DFT results

Within r²SCAN, a neutral vacant Pd site (site 4 of 4) in Hf₂Pd₉Bi (space group #123) (24 atoms per supercell) is found to have a DOS within ~0.4 eV of E_F of 0.340 states/eV per atom.